First-principles data

We ran r2SCAN meta-GGA on Lu substituting for La (6-fold site) in La3Pt9AlB2 in P-3m1 (1 in 6) (remark: doubtful: the cell, or its vacuum, may be too small for this result) and found that its mean dopant-site bond length (CN = 6) is 2.986 angstrom. We ran r2SCAN meta-GGA on N substituting for Se in Sn4SeTe3 in P2/c (1 in 4) (remark: doubtful: the cells may differ in a second way, such as a distortion that only some of them made, so their differences needn't come from the stated change) and found that its mean dopant-site bond length (CN = 6) is 2.751 angstrom and its relative change in volume per atom is 1.227 %.